* SnPb$_2$SeTe$_2$ (Imm2, no. 44), +1.6% biaxial strain in the (010) plane, other dimensions held: CHGNet 0.3.0 (machine-learned potential) ΔE vs. the undeformed cell 3.139 meV/atom, mean biaxial stress (tension positive) 0.933 GPa
* PtCo$_2$Ir (I-4m2, no. 119), +0.5% biaxial strain in the (100) plane: SevenNet-0 (machine-learned potential) ΔE vs. the undeformed cell 0.233 meV/atom, mean biaxial stress (tension positive) 0.548 GPa
* BiK$_2$CPO$_7$ (P2$_1$/m, no. 11), +1.5% uniaxial strain along [100]: PET-MAD-S 1.6 (machine-learned potential) ΔE vs. the undeformed cell 0.402 meV/atom, σ (uniaxial, tension positive) 0.512 GPa
* SnTiBa$_2$O$_6$ (Amm2, no. 38), +2.4% uniaxial strain along [001], other dimensions held: rigid-ion Morse (force field) (remark: doubtful) ΔE vs. the undeformed cell 6.575 meV/atom, σ (uniaxial, tension positive) 6.376 GPa
* ZrNiGe2 (Pmn21), +1.5% biaxial strain in the (001) plane, other dimensions held: PET-OMAD-S (machine-learned potential) ΔE vs. the undeformed cell 6.530 meV/atom, mean biaxial stress (tension positive) 4.244 GPa
* Ge$_5$Si$_3$ (Cm, no. 8), -3% biaxial strain in the (001) plane: Tersoff (force field) ΔE vs. the undeformed cell 22.45 meV/atom, mean biaxial stress (tension positive) -5.726 GPa
* TiSTe, freestanding sheet, -1.5% uniaxial strain in its plane, at right angles to a shortest lattice vector: PET-OMat-S (machine-learned potential) ΔE vs. the undeformed cell 1.376 meV/atom, 2D uniaxial stress σ (positive in tension) -0.816 N/m
* Co2Cu3Al2 (R3m), +0.5% biaxial strain in the (0001) plane: PET-OMat-S (machine-learned potential) ΔE vs. the undeformed cell 0.464 meV/atom, mean biaxial stress (tension positive) 1.189 GPa